Simulation summary

HfZrGe2O8 (space group I-4m2) by MACE-MPA-0 (machine-learned potential) → shear modulus (VRH average) 76.74 GPa, polycrystalline Young's modulus (Hill) 203.4 GPa, elastic constant C11 329.7 GPa, elastic constant C12 75.81 GPa, elastic constant C13 137.7 GPa, elastic constant C33 415.1 GPa
As₂Hf₃ (space group No. 12) by SevenNet-l3i5 (machine-learned potential) → shear modulus (VRH average) 48.69 GPa, polycrystalline Young's modulus (Hill) 130.0 GPa, frequency of the highest optical mode at Γ in the computed cell 220.5 cm-1, Poisson's ratio (Voigt–Reuss–Hill average) 0.335, polycrystalline longitudinal sound velocity 4.104 km s⁻¹, speed of sound (shear waves, polycrystal) 2.046 km s⁻¹
MoTe₄W (space group No. 12) by PET-OMat-S+D3(BJ) (machine-learned potential) → shear modulus (VRH average) 35.93 GPa, polycrystalline Young's modulus (Hill) 87.69 GPa, Poisson's ratio (Voigt–Reuss–Hill average) 0.220
AsIn₄P₃ (space group No. 215) by MACE-MPA-0 (machine-learned potential) → shear modulus (VRH average) 26.32 GPa, polycrystalline Young's modulus (Hill) 69.59 GPa, alloy formation enthalpy from the F4̄3m parent compounds InAs and InP 0.391 meV/atom, Poisson's ratio (Voigt–Reuss–Hill average) 0.322, Vickers hardness predicted by an empirical model 3.975 GPa, polycrystalline longitudinal sound velocity 4.589 km s⁻¹
Cd₄S₃Se (space group No. 215) by GGA-PBEsol → shear modulus (VRH average) 17.11 GPa, polycrystalline Young's modulus (Hill) 46.82 GPa, alloy formation enthalpy from the F4̄3m parent compounds CdSe and CdS 4.517 meV/atom, Poisson's ratio (Voigt–Reuss–Hill average) 0.368, polycrystalline longitudinal sound velocity 4.028 km s⁻¹, speed of sound (shear waves, polycrystal) 1.839 km s⁻¹
KNaPt₄S₃Se₃ (space group No. 8) by MACE-MPA-0 (machine-learned potential) → shear modulus (VRH average) 9.87 GPa, polycrystalline Young's modulus (Hill) 25.74 GPa, frequency of the highest optical mode at Γ in the computed cell 317.4 cm-1, alloy formation enthalpy from the Cm parent compounds K₂Pt₄Se₃S₃ and Na₂Pt₄Se₃S₃ 7.464 meV/atom
Co₂FePd₃ (space group No. 8) by SevenNet-0 (machine-learned potential) (remark: doubtful: it relaxed to a cell whose proportions differ from the given one's by over 8%) → shear modulus (VRH average) 40.19 GPa, polycrystalline Young's modulus (Hill) 109.7 GPa, frequency of the highest optical mode at Γ in the computed cell 230.7 cm-1, Poisson's ratio (Voigt–Reuss–Hill average) 0.364, polycrystalline longitudinal sound velocity 4.360 km s⁻¹, speed of sound (shear waves, polycrystal) 2.015 km s⁻¹
Cs₂F₅GaHLi (space group No. 8) by PET-MAD-S 1.6 (machine-learned potential) → shear modulus (VRH average) 11.96 GPa, polycrystalline Young's modulus (Hill) 31.13 GPa, frequency of the highest optical mode at Γ in the computed cell 1685 cm-1, alloy formation enthalpy from the P3̄m1 parent compounds Cs₂LiGaF₆ and Cs₂LiGaH₆ -13.67 meV/atom, Poisson's ratio (Voigt–Reuss–Hill average) 0.301, polycrystalline longitudinal sound velocity 3.125 km s⁻¹
In₃N₇Sc₄ (space group No. 166) by MACE-MPA-0 (machine-learned potential) → shear modulus (VRH average) 115.2 GPa, polycrystalline Young's modulus (Hill) 282.9 GPa, elastic constant C11 354.0 GPa, elastic constant C12 100.0 GPa, elastic constant C13 81.83 GPa, elastic constant C33 328.5 GPa
Li4Zn3CdAs4 (space group P-43m) by PET-OMAD-S (machine-learned potential) → shear modulus (VRH average) 38.22 GPa, polycrystalline Young's modulus (Hill) 93.52 GPa, frequency of the highest optical mode at Γ in the computed cell 363.8 cm-1, alloy formation enthalpy from the F4̄3m parent compounds LiCdAs and LiZnAs 6.245 meV/atom, Poisson's ratio (Voigt–Reuss–Hill average) 0.223, polycrystalline longitudinal sound velocity 4.651 km s⁻¹
AlRu₃ (space group No. 71) by SevenNet-l3i5 (machine-learned potential) (remark: doubtful: it relaxed to a cell whose proportions differ from the given one's by over 8%) → shear modulus (VRH average) 51.62 GPa, polycrystalline Young's modulus (Hill) 144.8 GPa, Poisson's ratio (Voigt–Reuss–Hill average) 0.403, polycrystalline longitudinal sound velocity 5.662 km s⁻¹, speed of sound (shear waves, polycrystal) 2.282 km s⁻¹, ΘD (elastic) 320.5 K
C₃HfNbTi (space group No. 156) by PET-MAD-S 1.6 (machine-learned potential) → shear modulus (VRH average) 184.0 GPa, polycrystalline Young's modulus (Hill) 444.9 GPa, elastic constant C11 498.5 GPa, elastic constant C12 127.8 GPa, elastic constant C13 145.7 GPa, elastic constant C33 458.8 GPa
Al₂AsSb (space group No. 115) by MACE-MPA-0 (machine-learned potential) → shear modulus (VRH average) 28.29 GPa, polycrystalline Young's modulus (Hill) 73.39 GPa, alloy formation enthalpy from the F4̄3m parent compounds AlSb and AlAs 35.15 meV/atom
Ge₄Li₄Nb₃O₂₀Ta (space group No. 6) by SevenNet-l3i5 (machine-learned potential) → shear modulus (VRH average) 43.81 GPa, polycrystalline Young's modulus (Hill) 113.6 GPa, frequency of the highest optical mode at Γ in the computed cell 907.3 cm-1, alloy formation enthalpy from the Pnma parent compounds LiGeNbO₅ and LiGeTaO₅ 0.588 meV/atom
CSi₆Sn (space group No. 6) by GGA-PBEsol → shear modulus (VRH average) 61.73 GPa, polycrystalline Young's modulus (Hill) 153.3 GPa, frequency of the highest optical mode at Γ in the computed cell 739.9 cm-1, Poisson's ratio (Voigt–Reuss–Hill average) 0.242, Vickers hardness predicted by an empirical model 9.322 GPa, polycrystalline longitudinal sound velocity 7.406 km s⁻¹
Al₃InNSb₃ (space group No. 160) by MACE-MPA-0 (machine-learned potential) → shear modulus (VRH average) 16.92 GPa, polycrystalline Young's modulus (Hill) 46.62 GPa, frequency of the highest optical mode at Γ in the computed cell 493.6 cm-1, alloy formation enthalpy from the P4̄3m parent compounds In₄Sb₃N and Al₄Sb₃N -2.075 meV/atom, Poisson's ratio (Voigt–Reuss–Hill average) 0.378, polycrystalline longitudinal sound velocity 4.225 km s⁻¹
Al₂As₂In₂PSb (space group No. 38) by PET-OMAD-S (machine-learned potential) → shear modulus (VRH average) 27.81 GPa, polycrystalline Young's modulus (Hill) 71.98 GPa, frequency of the highest optical mode at Γ in the computed cell 351.3 cm-1, alloy formation enthalpy from the Amm2 parent compounds In₂Al₂P₃Sb and In₂Al₂As₃Sb 5.370 meV/atom, Poisson's ratio (Voigt–Reuss–Hill average) 0.294, Vickers hardness predicted by an empirical model 4.200 GPa
CdNi₄O₈Zn (space group No. 119) by CHGNet 0.3.0 (machine-learned potential) → shear modulus (VRH average) 26.93 GPa, polycrystalline Young's modulus (Hill) 74.56 GPa, frequency of the highest optical mode at Γ in the computed cell 593.7 cm-1, Poisson's ratio (Voigt–Reuss–Hill average) 0.384, polycrystalline longitudinal sound velocity 4.957 km s⁻¹, speed of sound (shear waves, polycrystal) 2.149 km s⁻¹
Ca₄HfTe₁₂Zr₃ (space group No. 2) by PET-MAD-S 1.6 (machine-learned potential) → shear modulus (VRH average) 21.83 GPa, polycrystalline Young's modulus (Hill) 56.25 GPa, frequency of the highest optical mode at Γ in the computed cell 212.6 cm-1, alloy formation enthalpy from the Pnma parent compounds CaHfTe₃ and CaZrTe₃ -0.342 meV/atom
AlAs₃Ga₃Sb (space group No. 25) by PET-OMat-S (machine-learned potential) → shear modulus (VRH average) 36.06 GPa, polycrystalline Young's modulus (Hill) 89.13 GPa
magnesium metagermanate (space group No. 12) by GGA-PBEsol → shear modulus (VRH average) 39.70 GPa, polycrystalline Young's modulus (Hill) 109.1 GPa
Al₃GaSb₄ (space group No. 215) by PBE+D3(BJ) → shear modulus (VRH average) 29.59 GPa, polycrystalline Young's modulus (Hill) 74.98 GPa, alloy formation enthalpy from the F4̄3m parent compounds GaSb and AlSb 2.477 meV/atom, Poisson's ratio (Voigt–Reuss–Hill average) 0.267, Vickers hardness predicted by an empirical model 4.467 GPa, polycrystalline longitudinal sound velocity 4.523 km s⁻¹
Cl₈Mg₃Zn (space group No. 1) by SevenNet-l3i5 (machine-learned potential) → shear modulus (VRH average) 3.41 GPa, polycrystalline Young's modulus (Hill) 8.20 GPa, frequency of the highest optical mode at Γ in the computed cell 350.7 cm-1, alloy formation enthalpy from the Pna21 parent compounds ZnCl₂ and MgCl₂ 1.724 meV/atom, Poisson's ratio (Voigt–Reuss–Hill average) 0.201, polycrystalline longitudinal sound velocity 2.248 km s⁻¹
ScGaO3 (space group R32) by MACE-MPA-0+D3(BJ) (machine-learned potential) → shear modulus (VRH average) 79.46 GPa, polycrystalline Young's modulus (Hill) 208.6 GPa, elastic constant C11 315.8 GPa, elastic constant C12 147.7 GPa, elastic constant C13 120.2 GPa, elastic constant C33 270.2 GPa
selenium monosulfide (space group No. 5) by PBE+D3(BJ) → shear modulus (VRH average) 12.36 GPa, polycrystalline Young's modulus (Hill) 30.81 GPa, Poisson's ratio (Voigt–Reuss–Hill average) 0.246, polycrystalline longitudinal sound velocity 3.084 km s⁻¹, speed of sound (shear waves, polycrystal) 1.789 km s⁻¹, ΘD (elastic) 205.3 K
Fe₂O₆ScTi (space group No. 146) by MACE-MPA-0 (machine-learned potential) (remark: not the ground state) → shear modulus (VRH average) 44.65 GPa, polycrystalline Young's modulus (Hill) 122.5 GPa, frequency of the highest optical mode at Γ in the computed cell 623.9 cm-1, alloy formation enthalpy from the R32 parent compounds TiFeO₃ and ScFeO₃ -14.14 meV/atom, Poisson's ratio (Voigt–Reuss–Hill average) 0.372, polycrystalline longitudinal sound velocity 7.031 km s⁻¹
Co₆Fe₄MnNi₄Pd (space group No. 69) by MACE-MPA-0 (machine-learned potential) → shear modulus (VRH average) 79.95 GPa, polycrystalline Young's modulus (Hill) 206.1 GPa, frequency of the highest optical mode at Γ in the computed cell 260.7 cm-1, alloy formation enthalpy from the Pmmm parent compounds Fe₂Co₃MnNi₂ and Fe₂Co₃PdNi₂ 8.471 meV/atom, Poisson's ratio (Voigt–Reuss–Hill average) 0.289, polycrystalline longitudinal sound velocity 5.574 km s⁻¹
MgCd2Pr (space group Fm-3m) by MACE-MPA-0 (machine-learned potential) → shear modulus (VRH average) 23.18 GPa, polycrystalline Young's modulus (Hill) 59.60 GPa, elastic constant C11 69.31 GPa, elastic constant C12 34.84 GPa, elastic constant C44 28.27 GPa, alloy formation enthalpy from the Fm3̄m parent compounds Mg₃Pr and Cd₃Pr -85.20 meV/atom
AsBr₂KSn₂ (space group No. 187) by PET-OMAD-S (machine-learned potential) → shear modulus (VRH average) 10.68 GPa, polycrystalline Young's modulus (Hill) 28.73 GPa, elastic constant C11 36.62 GPa, elastic constant C12 24.18 GPa, elastic constant C13 25.35 GPa, elastic constant C33 63.00 GPa
Co₃Mn (space group No. 123) by MEAM (force field) → shear modulus (VRH average) 45.71 GPa, polycrystalline Young's modulus (Hill) 126.8 GPa, elastic constant C11 198.1 GPa, elastic constant C12 186.6 GPa, elastic constant C13 177.4 GPa, elastic constant C33 208.2 GPa
C₂GeSi (space group No. 115) by GFN1-xTB (tight binding) → shear modulus (VRH average) 123.7 GPa, polycrystalline Young's modulus (Hill) 303.2 GPa, alloy formation enthalpy from the F4̄3m parent compounds SiC and GeC -76.67 meV/atom, Poisson's ratio (Voigt–Reuss–Hill average) 0.226, polycrystalline longitudinal sound velocity 8.910 km s⁻¹, speed of sound (shear waves, polycrystal) 5.301 km s⁻¹
N₃Ti₂Zr (space group No. 71) by MACE-MPA-0 (machine-learned potential) → shear modulus (VRH average) 124.6 GPa, polycrystalline Young's modulus (Hill) 320.1 GPa